silicon, Au(Si)-Ge(Si) pair, charge +1, spin 1, about Cs symmetry, nucleus: Si with 4 Si at 2.35 to 2.36 Å, 5.87 Å from the atom with the most spin; PBEsol on HSE06 geometries (remark: the ground state is unsure; the isotropic part lacks core polarization); ²⁹Si isotropic hyperfine coupling constant: -6.82 MHz; ²⁹Si dipolar hyperfine coupling T (A∥ = a_iso + 2T): -1.85 MHz
disilicon dinitride oxide (space group Cmc21), Cr(Si), charge -2, spin 2, about C1 symmetry, nucleus: Si with 1 O at 1.64 Å and 3 N at 1.65 to 1.74 Å, 2.97 Å from the atom with the most spin; DD-PBE0 on HSE06 geometries (remark: the isotropic part lacks core polarization); ²⁹Si isotropic hyperfine coupling constant: -4.84 MHz; ²⁹Si dipolar hyperfine coupling T (A∥ = a_iso + 2T): -0.51 MHz